Calculated properties

At the vdW-DF-cx level, Rb2Na4Ba6Sr3Te12 [P4/mmm] shows a volume of 38.7 A^3/atom. At the PBEsol level, the (10-11) facet of BaPdPt<sub>2</sub> [R-3m] shows an electron work function of 2.72 eV. At the r2SCAN level, Na<sub>2</sub>Sb<sub>2</sub>HTe<sub>2</sub>O<sub>12</sub>F [Imm2] shows a decomposition energy ΔE<sub>d</sub> (compound minus competing phases) of 24 meV per atom. According to HSE06, TlGeCl<sub>3</sub> [Pc] (carriers: holes) has a m<sub>h</sub>* in the lightest direction (HSE06) of 0.53 m_e, a m<sub>h</sub>* in the heaviest direction (HSE06) of 1.50 m_e, an assured m*<sub>DOS</sub>,h (HSE06) of 0.91 m_e, a p-type Fermi surface complexity factor calculated with the HSE06 hybrid functional of 1.1, an assured N<sub>v</sub>*K* for holes (HSE06) of 1.1 and a smallest HSE06 direct gap between the top two valence bands near the band edge of 0.46 eV. At the r2SCAN level, lithium stannate [C2/c] shows a ΔE<sub>f</sub> of -2.06 eV atom⁻¹. At the r²SCAN+rVV10 level, LiCuGaAlS<sub>4</sub> [P222<sub>1</sub>] shows a ΔE<sub>f</sub> of -1.08 eV atom⁻¹. At the r²SCAN+rVV10 level, the (11-20) surface of Ba3TiSnS7 [P63] shows a γ<sub>surf</sub> of 0.57 J m⁻². At the HSE06 level, AgAl<sub>5</sub>S<sub>8</sub> [R-3m] shows a computed lowest direct bandgap of 2.13 eV and a computed band gap including spin-orbit coupling of 2.11 eV. At the r²SCANh level, CaGa<sub>25</sub>SnAs<sub>27</sub> [R3m] shows a computed bandgap energy of 1.17 eV. According to r2SCAN, the (100) facet of YIr<sub>4</sub>B<sub>4</sub> [P4<sub>2</sub>/n] has a CH<sub>4</sub> adsorption energy ΔE<sub>ads</sub> in the molecular state from r2SCAN of -0.36 eV. According to r2SCAN, the (010) facet of AgHgVO<sub>4</sub> [Pnma] has a γ<sub>surf</sub> of 0.47 J m⁻². At the r²SCAN+rVV10 level, In<sub>3</sub>Nb<sub>2</sub>O<sub>4</sub> [P-3m1] shows a G of 57 GPa and an elastic modulus of 147 GPa.